Calculated properties

B2GP-PLYP-D3(BJ)//ωB97X-D3(BJ) gives the gas-phase dissociative electron attachment e⁻ + Si(SiMe3)F3 → Si(SiMe3)F2⁻ + F (remark: not checked against measurements) a 0 K thermochemical threshold energy of 5.33 eV.
r²SCAN predicts that polar orthorhombic (Pca21) HfO2 with Ce on 12.5% of the cation sites, with the dopants filling adjacent cation planes in turn, normal to the polar phase's a axis (stress-free, Hf28Ce4O64 cell, single domain, axis 1 the long one and 3 along the polarization as counted from fluorite) (remark: not checked against measurements) has a d33 of -2.6 pm/V, a d31 of -3.5 pm/V, a d32 of -2.1 pm/V, a d15 of -3.0 pm/V, a d24 of 6.9 pm/V and an effective piezoelectric coefficient d33,f of a clamped film along c of -4.33 pm/V.
ωB97M-V/C-PCM//B3LYP-D4 with no outer waters predicts that the aqueous-phase ligand exchange equilibrium [Ru(H$_2$O)$_6$]³⁺ + C$_3$H$_4$N$_2$ ⇄ [Ru(C$_3$H$_4$N$_2$)(H$_2$O)$_5$]³⁺ + H$_2$O (ligand, in any protonation state: pyrazole) (remark: the same calculation in ωB97M-V/SMD missed its lab check) has a log10 of the complex formation constant at 25 °C of 12.1.
RPBE gives the asymmetric 64° GB in hcp Ru with (8 -9 1 12) of one grain parallel to (3 2 -5 -18) of the other (remark: not checked against measurements) a grain boundary energy of 1.92 J/m2.